Simulation summary

* single Co adatom at a square-microfacet (A-type) step on the Ni(111) surface: RPBE distance to the nearest Ni atom (at the step's foot) 2.33 Å, Bader charge (at the step's foot) 0.17 e, magnitude of its Hirshfeld spin moment (at the step's foot) 2.12 μB